Simulation summary

compound & symmetry & theory & remark & formation enthalpy [eV atom⁻¹] \\
\hline
BaSrCd3Hg & R3m & AM05 & doubtful: it includes the strain energy of another functional's geometry & -0.33 \\
La$_2$Au$_2$CuPt$_3$ & Cm & GGA-PBEsol & - & -0.65 \\
CdInSbSe & R3m & HSE & - & -0.46 \\
TiRhCu$_2$ & I4/mmm & rVV10 & doubtful: it includes the strain energy of another functional's geometry & -0.36 \\
melilite-type Be$_2$Y$_2$SiO$_7$ & - & GGA-PBEsol & - & -3.25 \\
La$_4$YGa$_5$ & P4/mmm & r²SCAN & - & -0.64 \\
RbCuTe$_3$ & C2/c & LDA & doubtful: it includes the strain energy of another functional's geometry & -0.34 \\
Ca$_2$AgAuAs$_2$ & P$\bar{6}$m2 & rev-vdW-DF2 & doubtful: it includes the strain energy of another functional's geometry & -0.82 \\
Ti2Ta2NbRu5 & P4/mmm & r²SCAN & - & -0.56 \\
HfPdNi & I4mm & GGA-PBEsol & - & -0.61 \\
Ti$_4$WGe$_3$ & I4/mcm & r²SCAN & - & -0.63 \\
Ni$_5$In$_3$Sn$_2$ & Cmcm & r²SCAN & - & -0.20 \\
Hf$_2$Ni$_3$Cu$_4$ & C2/m & GGA-PBEsol & - & -0.34 \\
Sc$_2$BiSe & R3m & r²SCAN & - & -1.25 \\
SbSe$_2$ & R$\bar{3}$m & r²SCAN+rVV10 & doubtful: it includes the strain energy of another functional's geometry & -0.18 \\
CaMg$_3$O$_{12}$ & C2 & r²SCAN & - & -1.32 \\